DFT results

| compound | space group | theory | formation energy of a 5 nm particle, from slabs that a learned potential relaxed and DFT didn't [eV per atom] |
|---|---|---|---|
| La5In3 | I4/mcm, No. 140 | r2SCAN+rVV10, with faces that a learned potential relaxed and DFT didn't | -0.293 |